DFT results

compound; space group; case; method; remark; E_rel (reference: C2 ordering, 67% unlike pairs) [meV/atom]
selenium disulphide (SeS2); C2, monoclinic; ordered P1 structure with 67% unlike-atom pairs; PET-OMAD-S+D3(BJ) (machine-learned potential); doubtful: it relaxed to a cell whose proportions differ from the given one's by over 8%; -0.916
GeSiS2Se2; C2; C2 order with 50% unlike pairs; GGA-PBE; doubtful: it includes the strain energy of another functional's geometry; 1.378
SnGe2O6; P1; P1 order with 67% unlike pairs; GGA-PBEsol; doubtful: it includes the strain energy of another functional's geometry; -0.133